Simulation summary

DFT-HSE06 predicts that Nb on the Zr site next to Cl on the O site (Nb<sub>Zr</sub>–Cl<sub>O</sub>) in monoclinic ZrO<sub>2</sub> [P2<sub>1</sub>/c] (remark: the host may rearrange around Cl_O(+3)) has a complex binding energy for Fermi level at the host's own trapped hole's level (positive = bound) of -0.45 eV.
PBE0 gives Hf on Si's site next to S on O's site in alpha-quartz SiO2 [P3221] a complex binding energy for (Hf<sub>Si</sub>-S<sub>O</sub>) (q = +1) from Hf<sub>Si</sub> (q = 0) + S<sub>O</sub> (q = +1) (positive = bound) of 0.70 eV and a complex binding energy for (Hf<sub>Si</sub>-S<sub>O</sub>) (q = 0) from Hf<sub>Si</sub> (q = 0) + S<sub>O</sub> (q = 0) (positive = bound) of 0.12 eV.
DFT-r2SCAN predicts that Al on Zn's site next to Li on Zn's site in wurtzite ZnO [P63mc] (remark: Li_Zn probably holds its hole too weakly here) has a complex binding energy for (Al<sub>Zn</sub>-Li<sub>Zn</sub>) (q = 0) from Al<sub>Zn</sub> (q = +1) + Li<sub>Zn</sub> (q = -1) (positive = bound) of 0.53 eV.
DFT-HSE06 gives Sc on the Hf site next to La on the Hf site (Sc<sub>Hf</sub>–La<sub>Hf</sub>) in monoclinic HfO<sub>2</sub> (remark: the host may rearrange around La_Hf–Sc_Hf(+1); a lower state of La_Hf–Sc_Hf(+1) may be missing; the host may rearrange around La_Hf(+2); the host may rearrange around Sc_Hf(+1)) a complex binding energy for Fermi level at the host's own trapped hole's level (positive = bound) of 1.31 eV.
DFT-HSE06 gives Mg on Si's site next to a vacancy of Si in 4H-SiC [P63mc] (remark: Mg_Si–v_Si(0) can rearrange into a lower defect; Mg_Si–v_Si can rearrange into a lower defect; v_Si can rearrange into a lower defect) a complex binding energy for neutral defects (positive = bound) of 1.21 eV.
DFT-HSE06 gives F in an interstitial position next to B on the Ga site (F<sub>i</sub>–B<sub>Ga</sub>) in wurtzite GaN [P6<sub>3</sub>mc] (remark: B_Ga–F_i can rearrange into a lower defect; F_i can rearrange into a lower defect) a complex binding energy for (B<sub>Ga</sub>-F<sub>i</sub>) (q = 0) from B<sub>Ga</sub> (q = 0) + F<sub>i</sub> (q = 0) (positive = bound) of 1.27 eV and a complex binding energy for (B<sub>Ga</sub>-F<sub>i</sub>) (q = -1) from B<sub>Ga</sub> (q = 0) + F<sub>i</sub> (q = -1) (positive = bound) of 0.12 eV.
DFT-HSE06 gives C on the As site next to Be on the Al site (C<sub>As</sub>–Be<sub>Al</sub>) in zinc-blende AlAs [F-43m] (remark: Be_Al–C_As(0) may not be converged) a complex binding energy for E<sub>F</sub> at the VBM (positive = bound) of -0.24 eV and a complex binding energy for neutral defects (positive = bound) of -0.24 eV.
DFT-r2SCAN gives a substitutional Se impurity next to a substitutional Se impurity (Se<sub>Si</sub>–Se<sub>Si</sub>) in diamond cubic Si a complex binding energy for (Se<sub>Si</sub>-Se<sub>Si</sub>) (q = +2) from Se<sub>Si</sub> (q = +1) + Se<sub>Si</sub> (q = +1) (positive = bound) of 1.47 eV, a complex binding energy for (Se<sub>Si</sub>-Se<sub>Si</sub>) (q = +1) from Se<sub>Si</sub> (q = 0) + Se<sub>Si</sub> (q = +1) (positive = bound) of 1.64 eV and a complex binding energy for (Se<sub>Si</sub>-Se<sub>Si</sub>) (q = 0) from Se<sub>Si</sub> (q = 0) + Se<sub>Si</sub> (q = 0) (positive = bound) of 1.56 eV.